First-principles data

With DFT (r2SCAN), we obtain for the (101) facet of Bi2WO6 (bismuth tungstate) [P212121] an ionization energy of 5.84 eV.

Calculations on the (10-1) surface of ZnTiV2O8 [C2/m] with DFT (r2SCAN) yield an ionization energy of 8.11 eV.

With DFT (r2SCAN), we obtain for Li2Sr4(O2)5(30-2) [P21/c] an ionization energy of 4.58 eV.

Calculations on TlBa6Lu2Ta3O18(01-12) [P-3] with DFT (r2SCAN) yield an ionization energy of 4.27 eV.

Calculations on ordered MoSe0.5S1.5(001) [Pnma] with DFT (r2SCAN) yield an ionization energy of 5.66 eV.

Calculations on La4MgAl2O10(001) [I4/mmm] with DFT (r2SCAN) yield an ionization energy of 3.74 eV.

Calculations on MgAl2SiP4(102) [I-42m] with DFT (r2SCAN) yield an ionization energy of 5.77 eV.

With DFT (r2SCAN), we obtain for the (001) surface of GeV2O7 [P-421m] an ionization energy of 8.77 eV.

Calculations on AcAsS(001) [P21/m] with DFT (r2SCAN) yield an ionization energy of 4.94 eV.

With DFT (r2SCAN), we obtain for SrLaSiO3N(001) [Pnma] an ionization energy of 3.14 eV.

With r2SCAN+rVV10, we obtain for BaMg2Bi2(103) [I4/mmm] an ionization energy of 3.83 eV.

With DFT (r2SCAN), we obtain for the (001) facet of Zn2GaO2(BO3) [Pbam] an ionization energy of 6.15 eV.

Calculations on the (100) surface of LaAl3Te6 [P4/ncc] with r2SCAN+rVV10 yield an ionization energy of 5.83 eV.

With DFT (r2SCAN), we obtain for the (011) surface of Zn3Ge2Se4S3 [C2221] an ionization energy of 6.20 eV.

With r2SCAN+D4, we obtain for Nb3Te2Br4(001) [P-1] an ionization energy of 4.80 eV.

With r2SCAN+rVV10, we obtain for the (001) surface of alpha-PbO [P4/nmm] an ionization energy of 4.41 eV.